Calculated properties

In4Te2SeS in P3m1 (-4.5% biaxial strain in the (0001) plane, other dimensions held) was studied in DFT (LDA) (remark: doubtful: the gap is so narrow that the bands may be inverted), where its mean electron mass equals 0.06 electron masses.

TlInSeTe in Ima2 (-2% biaxial strain in the (010) plane) was studied in DFT-PBEsol (remark: doubtful: the gap is so narrow that the bands may be inverted), where its mean electron mass equals 0.39 electron masses.

Ba3WO6 in R-3 (+1.6% biaxial strain in the (0001) plane) was studied in DFT-r2SCAN, where its mean electron mass equals 1.03 electron masses.

LuNbO4 in P-4m2 (at 8 GPa) was studied in mBJ (remark: doubtful), where its mean electron mass equals 0.88 electron masses.